{"formula": "amorphous In-Ga-Zn-O (In:Ga:Zn = 3:1:1)", "case": "In atom (with a share of the trapped electrons; neighbours O at 2.14, 2.18, 2.22 and 2.23 Å; nearest metal Ga at 2.60 Å; 2.26 Å from the defect) at an O vacancy holding one H (charge -1; as H on metal; the missing O was bonded to 3 In and 1 Zn; nearest metals In at 2.0 Å, Zn at 2.2 Å, In at 2.3 Å, In at 2.3 Å and Ga at 3.0 Å)", "xc": "r2SCAN ΔSCF", "remark": "not checked against measurements; a learned potential made the glass; it may ionize in a larger cell; metals trap two of the electrons, and in HSE06 such forms are almost never as stable as charge +1; includes a lasting rearrangement of the glass; without the cell's charged background, about 0.2 eV higher per unit of positive charge", "ΔBE(In 3d) relative to the In mean in the defect-free film [eV]": -0.66}
{"formula": "amorphous In-Ga-Zn-O (In:Ga:Zn = 2:1:3)", "case": "In atom (neighbours O at 2.07, 2.14, 2.17 and 2.23 Å; H at 1.97 Å; nearest metal Zn at 3.22 Å; 1.97 Å from the defect) at an O vacancy holding one H (charge +1; as H on metal; the missing O was bonded to 2 In and 1 Ga; nearest metals In at 2.1 Å, In at 2.3 Å, Ga at 2.7 Å, Zn at 3.0 Å and Ga at 3.2 Å)", "xc": "r2SCAN ΔSCF", "remark": "not checked against measurements; a learned potential made the glass; includes a lasting rearrangement of the glass; without the cell's charged background, about 0.2 eV higher per unit of positive charge", "ΔBE(In 3d) relative to the In mean in the defect-free film [eV]": 0.55}
{"formula": "amorphous In-Zn oxide (In:Zn = 1:1)", "case": "In atom (neighbours O at 2.10, 2.15, 2.18, 2.24 and 2.62 Å; H at 1.82 Å; nearest metal In at 3.26 Å; 1.82 Å from the defect) at an O vacancy holding one H (charge -1; as H on metal; the missing O was bonded to 1 In and 3 Zn; nearest metals Zn at 2.2 Å, Zn at 2.2 Å, Zn at 2.2 Å, In at 2.3 Å and Zn at 2.7 Å)", "xc": "LAK ΔSCF on r2SCAN geometries", "remark": "not checked against measurements; a learned potential made the glass; it may ionize in a larger cell; metals trap two of the electrons, and in HSE06 such forms are almost never as stable as charge +1; without the cell's charged background, about 0.2 eV higher per unit of positive charge", "ΔBE(In 3d) relative to the In mean in the defect-free film [eV]": -0.04}
{"formula": "amorphous indium gallium oxide with an atomic In:Ga ratio of 2:1", "case": "In atom (neighbours O at 2.05, 2.08, 2.16, 2.22 and 2.24 Å; nearest metal Ga at 3.12 Å), undefected host, quenched structure no. 5", "xc": "LAK ΔSCF on r2SCAN geometries", "remark": "not checked against measurements; a learned potential made the glass", "ΔBE(In 3d) relative to the In mean in the defect-free film [eV]": 0.22}